Computed values

ωB97X-D3(BJ) run on gaseous VO(NH2)3⁺, doublet, cation of: triamidooxovanadium finished: largest ∠N–V–O = 111 °